First-principles data

RhPdCuIn [#216] by r²SCAN → permittivity at 633 nm (ε1) -3.4, permittivity at 633 nm (ε2) 19
KCeCuTe3 [Cmcm] by r²SCAN+rVV10 → mean Bader charge (K) 0.81 e, mean Bader charge (Ce) 1.67 e, mean Bader charge (Cu) 0.16 e, mean Bader charge (Te) -0.88 e
Ca3PdPt8 [R-3m] by r²SCAN → resistivity times mean free path along worst axis 32.3 ×10⁻¹⁶ Ω m²
CH4AgClN2S [#61] by r²SCAN+rVV10 → quadrupole coupling size (S) 32.5 MHz, highest NQR line (S) 16.3 MHz, field gradient Vzz (Cl) 5.46 ×10²¹ V/m², field gradient's asymmetry (Cl) 0.35, quadrupole coupling size (Cl) 10.8 MHz, highest NQR line (Cl) 5.50 MHz